Computed values

MACE-MPA-0 (machine-learned potential) gives trigonal MgZn3S3Te [P3m1, #156] a formation energy of -0.84 eV/atom.
LAK predicts that cubic Hg3Bi2 [Pn-3m, #224] (remark: doubtful: it includes the strain energy of another functional's geometry) has a formation energy of 0.51 eV/atom.
PBE+D3 predicts that Li6MgCl8 [Fm-3m] (remark: doubtful: it includes the strain energy of another functional's geometry) has a formation energy of -1.98 eV/atom.
PBE predicts that monoclinic Hf3Zr3N4O6 [Cm, #8] (remark: doubtful: it includes the strain energy of another functional's geometry) has a formation energy of -2.77 eV/atom.
PBE gives tetragonal LaOBiS2 (remark: doubtful: it includes the strain energy of another functional's geometry) a formation energy of -1.69 eV/atom.
LDA predicts that orthorhombic Ta2S5 [Pbam, #55] has a formation energy of -0.80 eV/atom.
PBE predicts that Ca2OTe [R-3m] has a formation energy of -1.98 eV/atom.
PET-MAD-S 1.6 (machine-learned potential) predicts that orthorhombic OsPAs [Pmn21, #31] has a formation energy of -0.45 eV/atom.